DFT results

| Compound | Symmetry | Case | Functional | Remark | Substitutional energy [eV] |
|---|---|---|---|---|---|
| cubic Ca₆PtO₈ | Fm3̄m, #225 | substitutional N on the O site (N_O) (6-fold site), substituted fraction x = 1/32 | SevenNet-0 (machine-learned potential) | - | 4.9 |
| β-W-type Nb₃In | - | substitutional Au on the Nb site (Au_Nb), substituted fraction x = 1/24 | DFT (LDA) | doubtful: it includes the strain energy of another functional's geometry | -0.5 |